Simulation summary

1. inward migration of N at Al-terminated γ-TiAl(110), indices of the four-atom cell, the most weakly bound atom of an adsorbed layer of 4.4 N atoms/nm² (3 per cell), with the others left on the surface, from its most stable site on the surface to that up to 2.15 Å deep: BEEF-vdW + harmonic transition-state theory on rescaled rev-vdW-DF2 geometries and vibrations (remark: not checked against measurements; the shallow and deep sites lie at nearly one depth) decimal logarithm of the rate constant k in reciprocal seconds at 200 °C 3.8, decimal logarithm of the rate constant k in reciprocal seconds at 300 °C 5.5, decimal logarithm of the rate constant k in reciprocal seconds at 400 °C 6.6
2. 4H-silicon carbide, interstitial hydrogen atom complexed with vanadium substituting for silicon, k configuration on the Si sublattice, M(q = +2) = 0 μ_B, M(q = +1) = 1 μ_B: HSE06 hybrid DFT (remark: such values missed their lab check) relaxation energy in charge state +2, from the equilibrium geometry of charge state +1 0.52 eV, S (q = +2, from the q = +1 geometry) 10, effective phonon frequency ħΩ for charge state +2 in the +2/+1 configuration coordinate diagram 46 meV, relaxation energy in charge state +1, from the equilibrium geometry of charge state +2 0.46 eV, S (q = +1, from the q = +2 geometry) 10, effective phonon frequency ħΩ for charge state +1 in the +2/+1 configuration coordinate diagram 39 meV
3. shorted MIM capacitor with a wurtzite AlN(0001) dielectric and Al(111) electrodes, 8 cation planes thick, fcc Al strained to fit the film, abrupt single-domain model, polarized from bottom to top, with one N vacancy in the layer of cation plane 6 from the bottom, one per 58 Å², neutral cell: LDA on r2SCAN+rVV10 geometries (remark: not checked against measurements; an electrode reconstructed) ΔE$_{vac}$ (ref. N$_2$, 0 K, uncorrected) 5.69 eV
4. clean (100) facet of the cubic polymorph of TaN (distorted structure), surface Ta atom (bonded to 5 N, and to Se of the adsorbate; 0.6 Å below the adsorbate-free surface's top heavy atom) beside reacted H2Se (split into HSe (on Ta) and H (on N)), coverage = 0.65/nm2: RPBE ΔSCF on r2SCAN+rVV10 geometries (remark: its lab check passed, but had no case like this; the thin slab distorts; the surface is metastable, as it has a lower form; the slab is probably too thin, so it may be 0.4 eV off; other products may be lower) Ta 4f7/2 CLS relative to the substrate component -0.24 eV
5. gas-phase dissociation CrO2H(NMe2)⁺ (rearranged) → CrO2H⁺ (rearranged) + NMe2: ωB97M-V//ωB97X-D3(BJ) (remark: not checked against measurements; unsure, as CCSD(T) disagrees; the double hybrid and the other functionals disagree; spin-contaminated) dissociation energy D_0 3.55 eV
6. monoclinic zirconia, carbon substituting for oxygen (C$_{\mathrm{O}}$), three-coordinate oxygen site, charge state -2, defect density 1 × 10^20 cm^-3, without electron-phonon scattering, unit cell with a < b < c: PBEsol (partly with r2SCAN force constants) + T-matrix and Boltzmann transport (remark: the same calculation in r2SCAN missed its lab check on dopants that give free carriers; the defect's scattering is probably a little low; the host's anharmonic force constants fit less well than usual) κ$_L$ along a at 300 K 9.14 W/m-K, phonon thermal conductivity in the b direction at 300 K 10.9 W/m-K, lattice thermal conductivity perpendicular to the ab plane at 300 K 8.11 W/m-K
7. transition state for the gas-phase ligand-exchange reaction W(CH$_3$)$_6$ + Zn(C$_2$H$_5$)$_2$ → W(C$_2$H$_5$)(CH$_3$)$_5$ + Zn(C$_2$H$_5$)(CH$_3$), step 2 of 2 along the singlet reaction coordinate: ωB97X-D3(BJ) W-C bond length (bond that breaks during the reaction) 3.22 Å, Mayer bond order of the reaction's scissile W–C bond 0.16, Zn-C bond length (bond that breaks during the reaction) 2.66 Å, Mayer bond order of the reaction's scissile Zn–C bond 0.10, W–C distance (bond formed in the reaction) 2.23 Å, W-C MBO (bond formed on reaction) 1.01
8. amorphous InGaZnO4 with 6.9 OH per nm², surface O atom (bonded to 2 Zn, and to Zr of the adsorbate; 0.3 Å below the adsorbate-free surface's top heavy atom) beside the adsorbed product of the step O-H* + O-ZrCl3* → (O)2ZrCl2* + HCl (earlier: ZrCl4 binds at O-H and loses Cl as HCl), coverage 0.86 per nm²: HSE06 ΔSCF on r2SCAN+rVV10 geometries (remark: its lab check passed, but had no case like this; one small patch, and a learned potential made the glass; the surface is metastable, as it has a lower form; the product may have lower forms) O 1s core-level binding energy (CLBE, from the surface's pre-adsorption vacuum level, aligned to one measured peak) 534.67 eV, O 1s CLS relative to the substrate component 0.13 eV
9. S at the grain boundary of a Σ5 (001) twist bicrystal of fcc Ir, on Ir sites, solute coverage 2.71 atoms/nm²: PBEsol+SOC + Landauer transport (remark: the same calculation in r2SCAN missed its lab check on pure metals' clean boundaries; the solute changed the boundary's structure; may not be converged) RA_doped − RA_clean 0.181 fΩ m², resistance-area product 0.793 fΩ m², 1 − T̄ (T̄ = mean electron transmission probability) 60.4 %, areal Landauer conductance 0.7617 ×10¹⁵ S/m²
10. Ti(OiPr)4 adsorbed on Ge(100)-(2×1), with one Cl on each dimer atom, adsorbed without dissociation, 0.39/nm²: r2SCAN+rVV10 surface deformation energy 0.01 eV, deformation energy of the adsorbate 0.05 eV, adsorbate-surface interaction energy relative to the deformed fragments -0.83 eV, ΔE$_c$,nl on adsorption (nonlocal dispersion term) -0.54 eV
11. Ge dangling bond (backed by two Si and one Ge) with N in place of the Ge near the interface of SiO2 on relaxed Si0.5Ge0.5(001), at a depth of 1.4 Å in the Si$_{0.5}$Ge$_{0.5}$ from interface 1: TASK (remark: one site in one model; one charge is only metastable; the same calculation in HSE06 missed its lab check) trap energy E$_T$ − E$_V$ for the 0/-1 transition, with respect to the Si$_{0.5}$Ge$_{0.5}$ valence band 0.97 eV, trap energy E$_T$ − E$_V$ for the -1/-2 transition, with respect to the Si$_{0.5}$Ge$_{0.5}$ valence band 1.09 eV
12. AlN(10$\bar{1}$0) with coadsorbed OH and H, one on each first-layer Al and N atom, respectively, C atom (bonded to 3 H and N; one of 8 alike) of intact adsorbed Hf(NMe2)4, coverage = 1.08/nm2: PBEsol ΔSCF on r2SCAN+rVV10 geometries (remark: not checked against measurements; the surface is metastable, as it has a lower form; at best metastable, as a reacted form is lower) core-level C 1s binding-energy shift relative to C bonded to 3 H and N in gaseous Hf(NMe2)4, a mean over 8 such atoms -1.00 eV
13. wurtzite beryllium oxide (P6$_3$mc, hexagonal), silicon substituting for beryllium (Si$_{\mathrm{Be}}$), charge state q = 0: PBEsol (partly with r2SCAN force constants) + T-matrix (remark: not checked against measurements; rough, as a distortion around the defect is nearly unstable) f$_{res}$,min from the phonon scattering phase shifts, sharp or broad resonance 2.7 THz
14. bilayer of boron phosphide on MoSSe (Se-Mo-S from the bottom) in AbA Cb stacking, site order bottom to top, uppercase = anion, coherently strained layers: HSE06 on r2SCAN+rVV10 geometries (remark: not checked against measurements) VB edge position at K relative to E$_{vac}$ on the upper side -5.507 eV, share of the VBM partial charge density in layer 1 from the bottom 9 %, share of the VBM partial charge density in layer 2 from the bottom 91 %, CBM energy at the K point referenced to the top-surface vacuum level -4.145 eV, projected weight of the lowest-energy conduction band state on layer 1 from the bottom 23 %, projected weight of the lowest-energy conduction band state on layer 2 from the bottom 77 %
15. Si$_2$H$_6$* on rutile TiO$_2$(110) fluorinated with 5.2 on-top and 5.2 bridging F per nm², adsorbed without dissociation, 0.87/nm²: ωB97M-V//r2SCAN+rVV10 (remark: not checked against measurements; depends on the slab's thickness; the surface is metastable, as it has a lower form; at best metastable, as a reacted form is lower in r2SCAN+rVV10) E$_{ads}$ (negative for stable adsorption) -0.31 eV
16. amorphous In-Zn oxide (In:Zn = 1:1), O atom (neighbours Zn at 1.99 Å (which has 4 O), In at 2.13 Å (5 O), In at 2.14 Å (5 O), In at 2.15 Å (5 O); 2.81 Å from the defect) at an O vacancy (charge +2; the missing O was bonded to 3 In and 1 Zn; nearest metals In at 2.0 Å, Zn at 2.2 Å, In at 2.4 Å, In at 2.5 Å and In at 3.5 Å): r2SCAN with half a core hole (remark: such values missed their lab check; a learned potential made the glass) ΔE$_{onset}$ (O K-edge XAS, relative to the same atom without the defect) -0.21 eV, shift of the intensity-weighted mean energy of the O K-edge absorption vs. the same atom with the defect absent -0.09 eV
17. hydrogen atom transfer from adsorbed BH$_2$N(C(CH$_3$)(NCH(CH$_3$)$_2$))(CH(CH$_3$)$_2$) to the Cu(111) surface leaving adsorbed BHN(C(CH$_3$)(NCH(CH$_3$)$_2$))(CH(CH$_3$)$_2$): harmonic transition-state theory on r2SCAN+rVV10//rev-vdW-DF2 (remark: the same calculation in rev-vdW-DF2 missed its lab check on barriers; a lower, chelated state may have been missed) log10 k$_{fwd}$ (s⁻¹) at 200 °C 7.7, log10 k$_{fwd}$ (s⁻¹) at 300 °C 8.7, log10 k$_{fwd}$ (s⁻¹) at 400 °C 9.4
18. gas-phase protolysis TaH3Cp2 + HCl → TaH3CpCl + CpH: r2SCAN-D4//ωB97X-D3(BJ) (remark: the same calculation in ωB97M-V missed its lab check on transition metals' reaction enthalpies) 298 K reaction enthalpy 58.8 kJ/mol
19. hafnon (hafnium silicate), titanium substituting for hafnium (Ti$_{\mathrm{Hf}}$), net magnetization 0 μB (q = 0), 1 μB (q = -1): DD-r2SCAN acceptor ionization energy (-1/0) 4.20 eV, trap depth E$_c$ − E$_t$ (-1/0) 4.38 eV
20. MgZn3Se4 (P-43m), P on Zn's site, an ordered alloy: HSE06 hybrid DFT (remark: the host's gap may be too narrow) trap level E$_t$ − E$_v$ (0/+1) 1.64 eV, donor ionization energy (0/+1) 0.99 eV, acceptor ionization energy (-1/0) 2.16 eV, trap depth E$_c$ − E$_t$ (-1/0) 0.48 eV
21. 2H-molybdenum disulfide, nitrogen substituting for sulfur complexed with nitrogen substituting for sulfur (N$_{\mathrm{S}}$–N$_{\mathrm{S}}$), 2H polytype, at the measured lattice, charge 0, D3h symmetry, local vibrational mode: the 3rd highest of 4, 2-fold degenerate: HSE06 hybrid DFT (remark: the structure may be metastable in r2SCAN) harmonic vibrational wavenumber 678 cm^-1
22. B-O bond cleavage in the borosilicate glass cluster model B(OH)F-OSi(OH)$_3$ by HF together with H$_3$PO$_4$ in aqueous solution, 3 additional explicit water molecules, 1 M preassociated etchant, associative pathway: ωB97M-V/SMD//B3LYP-D4 (remark: this method missed its lab check; no saddle was found, so a constrained structure stands in for it) electronic energy of the third transition state relative to the separated reactants, B-O breaks and 2 H transfers -33.6 kJ/mol
23. amorphous 4:1:1 indium-gallium-zinc oxide, O atom (bonded to 2 In and 1 Ga; 3.09 Å from the defect) at interstitial H (charge -1; as a hydroxyl; nearest metals In at 2.6 Å, In at 2.6 Å, In at 2.7 Å, Ga at 3.1 Å and In at 3.1 Å): r2SCAN meta-GGA (remark: not checked against measurements; a learned potential made the glass; metals trap two of the electrons, and in HSE06 such forms are almost never as stable as charge +1; includes a lasting rearrangement of the glass; without the cell's charged background, about 0.2 eV higher per unit of positive charge; with the core hole its sign may differ) initial-state contribution to the O 1s binding energy shift from the average over O atoms in the defect-free film -0.42 eV, defect-induced initial-state shift in the O 1s binding energy of the same atom 0.02 eV
24. InAs (F-43m), in compression along [100], other stresses relaxed: RPBE (remark: not checked against measurements) ideal compressive strength σ$_c$ (first local maximum in true stress) 5.13 GPa, compressive ε$_{eng}$ at σ$_{peak}$ 22 %